crystal & system & theory & remark & Hf 4f7/2 relative binding energy (substrate line set to zero) [eV] \\
\hline
bare monoclinic HfO2(-111) & surface Hf atom (bonded to 6 O, and to Cl of the adsorbate; 1.2 Å below the adsorbate-free surface's top heavy atom; one of 5 alike) beside reacted Si2Cl6 (split into Cl4Si2 (on Hf and O) and 2 × Cl (on Hf)), coverage 0.76 per nm² & HSE06 ΔSCF on r²SCAN+rVV10 geometries & its lab check passed, but had no case like this; other products may be lower; less sure for a transition metal in a compound & 0.17 \\